{"formula": "Mg2CdZnO4", "sg": "P4/mmm", "case": "neutral Zn vacancy defect, 32 atoms per supercell, pure elements as reference", "xc": "GGA-PBEsol", "formation energy [eV]": 3.3}
{"formula": "Ti2InS", "sg": "R3m", "case": "neutral In vacancy, 28-atom cell, from the pure elements", "xc": "DFT-LDA", "remark": "doubtful: it includes the strain energy of another functional's geometry", "formation energy [eV]": 2.8}
{"formula": "MgFeRhPt", "sg": "F-43m", "case": "neutral Mg vacancy, 32-atom cell, from the pure elements", "xc": "MACE-MPA-0 (machine-learned potential)", "formation energy [eV]": 2.2}
{"formula": "Ga6Al2N5P3", "sg": "Cm", "case": "neutral Cu interstitial defect, 32 atoms per supercell, pure elements as reference", "xc": "HSE", "remark": "doubtful: it includes the strain energy of another functional's geometry", "formation energy [eV]": 2.9}